First-principles data

In2O3 in P63/mmc, at 6 GPa by LC-ωPBE+SOC => calculated band gap 7.8 eV [measured: In2O3 (Ia-3) at ambient pressure: band gap 2.6 eV]